First-principles data

Compound, Symmetry, System, Functional, Remark, Result
zirconium in place of an tantalum atom in amorphous TaC, -, mean over sites, PBEsol on r²SCAN geometries, not checked against measurements; a learned potential made the glass, substitution energy (against bulk Zr and bulk Ta) -0.63 eV
H3PO4-induced splitting of the Si–N bond in a water-solvated silicon nitride cluster (Si(NH2)2(OH)-NHSiH3), -, "no further explicit waters, etchant at 1 mol/L, associative path", ωB97M-V/SMD//B3LYP-D4, this method missed its lab check; the vibrations don't confirm a saddle, "Gibbs energy of the second transition state relative to the separated reactants (H transfer, 25 °C) -39.3 kJ/mol"
ruthenium monosilicide, Pm-3m, "vacancy-mediated migration of Nb, on Si's site, paired with a vacancy of Si, rich limits set by the pure elements or spontaneous vacancies, ignoring other compounds", PBEsol on r²SCAN geometries, the same calculation in r2SCAN missed its lab check; may not be converged with the cell's size; diffusion in real samples may be far faster, activation energy of diffusion with equilibrium vacancies (Ru-rich) 3.76 eV; activation energy of diffusion with equilibrium vacancies (Si-rich) 4.69 eV
second TS for breaking the Sc-O bond of Sc(OH)2(H2O)-OSc(OH)2(H2O) (model cluster for Sc2O3) by H2O2 in water without O-O scission, -, "3 further explicit waters, etchant at 1 mol/L, a path on which the metal first binds the new group; at this point: H transfer", B3LYP-D4/C-PCM, -, Sc-O distance (bond to the leaving group) 2.088 Å; magnitude of the imaginary frequency 497 cm-1
normal Si-Si bond near the SiO2/Si0.25Ge0.75(001) interface (relaxed Si0.25Ge0.75), -, "0.7 Å into the Si0.25Ge0.75 from interface 2, total charge 0, reaction: Si-Si + H2O → Si-OH + H-Si", HSE06 + transition-state theory with a kT/h prefactor, one path at one site in one model; the bonds that change differ from those named; not checked against measurements, log10 of the zero-point-corrected reverse rate per second (at 125 °C) -5.8; log10 of the zero-point-corrected reverse rate per second (at 400 °C) 2.1
Y substituting for Hf at the (110) twin boundary in monoclinic HfO2, -, "substituting for Hf 3.6 Å from the boundary plane, charge -1, one solute atom per 1.15 nm²", DFT (r2SCAN), not checked against measurements; no finite-size charge correction, segregation energy from a substitutional site in bulk HfO2 (negative if bound) -0.14 eV
C, Fd-3m, "interstitial Cu, neutral, 1 unpaired electron, 1e20 defects/cm³", r²SCAN + T-matrix and Boltzmann transport, "this method missed its lab check; leaves out scattering by the defect's spin or reorientation; rough, as its electronic state depends on the k-points; rough, as an atom is too loosely held to be harmonic; the force constants are rough", lattice thermal conductivity at 200 K 710 W/(m K); lattice thermal conductivity at 400 K 351 W/(m K); lattice thermal conductivity at 600 K 317 W/(m K)
zircon-type hafnium silicate, -, "defect pair of a substitutional F impurity at the O site and a missing O atom, charge -2, spin 1/2, about Cs symmetry, nucleus: F with 2 Hf at 2.06 to 2.23 Å, part of the defect, 4.36 Å from the atom with the most spin", hybrid DFT (HSE06), in a test radical the isotropic part was over 25% off the all-electron value, principal ¹⁹F hyperfine value (smallest in size) -28.2 MHz; principal ¹⁹F hyperfine value (middle in size) -32.7 MHz; principal ¹⁹F hyperfine value (largest in size) -40.2 MHz; core-polarization part of the isotropic ¹⁹F hyperfine coupling 1.05 MHz
manganese at the symmetric [-111] tilt boundary Σ7 (321) of bcc molybdenum, -, "substituting for Mo, 2.69 solute atoms per nm²", DFT (r2SCAN), the solute changed the boundary's structure, "shortest Mn-Mo distance 2.45 Å; Bader charge of the Mn solute -0.04 e; expansion normal to the boundary, relative to the clean one -0.15 Å"
alpha-quartz SiO2, P3221, "Sn on Si's site next to interstitial Cu, charge +2, spin 1/2, about C1 symmetry, nucleus: Si with 4 O at 1.57 to 1.68 Å, 2.75 Å from the atom with the most spin", r²SCAN on HSE06 geometries, -, net spin on the atom (in its Voronoi cell) -0.001 electrons
one S atom on free-standing monolayer 1H-WS2 with one S vacancy in the upper face, -, -, r²SCAN+rVV10, barely checked against measurements, "binding energy (at its deepest site, against the free atom, positive if bound) 6.14 eV; energy relative to an adatom on the pristine sheet (at its deepest site) -4.30 eV"
"Si-rich hydrogenated amorphous silicon nitride (a-SiN:H, 13 at.% H, Si52N56H16 supercell)", -, "reaction Si-H + NH3 → Si-NH2 + H2 of one molecule with one Si-H bond, at one 1.49 Å bond picked as typical, with the attacked Si bonded to 1 H, 2 N and 1 Si, and the leaving H to 1 Si", rev-vdW-DF2 on r²SCAN+rVV10 geometries, not checked against measurements; the glass is a bond-switching model, energy of the molecule beside the bond before it reacts (relative to the free gas and the empty glass) 0.97 eV
amorphous In-Ga-Zn oxide (In:Ga:Zn = 2:3:1), -, "In atom (with a share of the trapped electrons; neighbours O at 2.07, 2.12 and 2.17 Å; nearest metal In at 2.77 Å; 1.47 Å from the defect) at an O vacancy with one H 2.6 Å away (charge -1; as H on metal; the missing O was bonded to 3 In; the metals nearest to the vacant site are In at 1.5 Å, In at 2.0 Å, In at 2.3 Å, Ga at 3.1 Å and Zn at 3.2 Å)", HSE06 on r²SCAN geometries, "such values missed their lab check, which had only other elements; a learned potential made the glass; metals trap two of the electrons, and in HSE06 such forms are almost never as stable as charge +1", quadrupole coupling C_Q of ¹¹⁵In -232 MHz; field-gradient asymmetry η 0.28
the aqueous cleavage of the Ga-N bond of GaCl2(H2O)-NH2 (a cluster model of GaN) by H3PO4, -, "3 further explicit waters, etchant at 1 mol/L, a path on which the metal first binds the new group", LC-ωPBE-D3(BJ)/SMD//B3LYP-D4, "this method missed its lab check; the metal has fewer neighbors than in many solids, so may react far more easily than its film; the metal may hold too few waters; ωB97M-V's barriers on metals are below measured ones", "Gibbs energy barrier at 25 °C (largest rise from the reactants or any minimum reached first) 43.4 kJ/mol; log10 of the Eyring rate per bond in s⁻¹ (25 °C, 1 mol/L of etchant) 5.2"
amorphous In-Ga-Zn oxide (In:Ga:Zn = 3:1:2), -, "O atom (bonded to 2 In and 2 Zn; to 1 In and 3 Zn without the defect; 2.92 Å from the defect) at interstitial H (charge -1; as a hydroxyl; nearest metals In at 2.5 Å, In at 2.6 Å, Zn at 2.6 Å, Zn at 2.7 Å and Zn at 2.7 Å)", LAK on r²SCAN geometries, "such values missed their lab check; a learned potential made the glass; metals trap two of the electrons, and in HSE06 such forms are almost never as stable as charge +1; includes a lasting rearrangement of the glass", quadrupole coupling C_Q of ¹⁷O -3.72 MHz
reaction SiHCl3* → SiHCl2* + Cl* on Si-terminated C54-TiSi2(111) precovered with 10.3 Cl per nm², -, 1.36 nm² cell, harmonic transition-state theory on optB88-vdW//rev-vdW-DF2, "the same calculation in rev-vdW-DF2 missed its lab check on clean surfaces' barriers; the layer has a lower arrangement that the search missed; the surface itself rearranges; counts from the reactant's rearranged layer; the top may be too high, as its layer is in a higher form than the reactant's; may include a further rebuilding of the surface", "log10 of the reaction probability per collision from the gas (300 °C, if the layer doesn't block it) -20.3"